Calculated properties

When Cr3P (space group I-4) is calculated with r²SCAN, the ρλ product along the least favorable axis is 158 ×10⁻¹⁶ Ω m². When CuCoBa2N (space group P4/mmm) is calculated with r²SCAN, the ρλ product along the least favorable axis is 29.1 ×10⁻¹⁶ Ω m². We ran r²SCAN on La2IrPt3As4 (space group P-4m2) and found that its ρλ product along the least favorable axis is 51.9 ×10⁻¹⁶ Ω m² and its degree of transport spin polarisation is 23 %. When Sn2AuSr (space group P21/m) is calculated with r²SCAN, the ρλ product along the least favorable axis is 62.2 ×10⁻¹⁶ Ω m². We ran r²SCAN on Al4CuPd3 (space group P4/mmm) and found that its ρλ product along the least favorable axis is 11.8 ×10⁻¹⁶ Ω m². When Pt5Pd6Zr (space group Immm) is calculated with r²SCAN, the ρλ product along the least favorable axis is 16.0 ×10⁻¹⁶ Ω m². We ran r²SCAN on IrRhY2 (space group P4/mmm) and found that its ρλ product along the least favorable axis is 27.3 ×10⁻¹⁶ Ω m² and its degree of transport spin polarisation is 7 %. We ran r²SCAN on Ga2AuBaSi (space group Imm2) and found that its ρλ product along the least favorable axis is 27.2 ×10⁻¹⁶ Ω m². When BaNi2Si2 (space group P4/nmm) is calculated with r²SCAN, the ρλ product along the least favorable axis is 63.0 ×10⁻¹⁶ Ω m². When Ru5CrSc6 (space group Cmmm) is calculated with r²SCAN, the ρλ product along the least favorable axis is 13.7 ×10⁻¹⁶ Ω m². When GaIrV6 (space group Amm2) is calculated with r²SCAN, the ρλ product along the least favorable axis is 37.5 ×10⁻¹⁶ Ω m². When Fe3V13 (space group Amm2) is calculated with r²SCAN, the ρλ product along the least favorable axis is 11.6 ×10⁻¹⁶ Ω m² and the degree of transport spin polarisation is 35 %. When Zr3Rh2Ag (space group P4/mmm) is calculated with r²SCAN, the ρλ product along the least favorable axis is 25.2 ×10⁻¹⁶ Ω m². When ScS (space group P63/mmc) is calculated with r²SCAN, the ρλ product along the least favorable axis is 19.1 ×10⁻¹⁶ Ω m². We ran r²SCAN on Ti6CrBi2 (space group P-62m) and found that its ρλ product along the least favorable axis is 43.6 ×10⁻¹⁶ Ω m². We ran r²SCAN on BiPd2Ca2 (space group Immm) and found that its ρλ product along the least favorable axis is 480 ×10⁻¹⁶ Ω m². When Y5BTe4 (space group I4) is calculated with r²SCAN+rVV10, the ρλ product along the least favorable axis is 28.9 ×10⁻¹⁶ Ω m². When In2CoLaTe (space group P4/mmm) is calculated with r²SCAN+rVV10, the ρλ product along the least favorable axis is 53.3 ×10⁻¹⁶ Ω m². We ran r²SCAN on GaNi9Zr2 (space group P4/mmm) and found that its ρλ product along the least favorable axis is 41.9 ×10⁻¹⁶ Ω m² and its degree of transport spin polarisation is 17 %. When Cu2Pt5Pd2 (space group C2/m) is calculated with r²SCAN, the ρλ product along the least favorable axis is 11.7 ×10⁻¹⁶ Ω m². We ran r²SCAN on Ru4LaP3 (space group P4/mmm) and found that its ρλ product along the least favorable axis is 15.6 ×10⁻¹⁶ Ω m². When GaAu5Ba2 (space group I4mm) is calculated with r²SCAN, the ρλ product along the least favorable axis is 38.4 ×10⁻¹⁶ Ω m². We ran r²SCAN on RuFe2Ti3 (space group P4/mmm) and found that its ρλ product along the least favorable axis is 61.6 ×10⁻¹⁶ Ω m². When InNb5Ta4 (space group P4/mmm) is calculated with r²SCAN, the ρλ product along the least favorable axis is 36.4 ×10⁻¹⁶ Ω m².